Simulation summary

C17H15ClO3S (P-1) by HSE → computed band gap 4.22 eV
rhombohedral Ba3CeMnS6 (R-3c, no. 167) by HSE → computed band gap 1.10 eV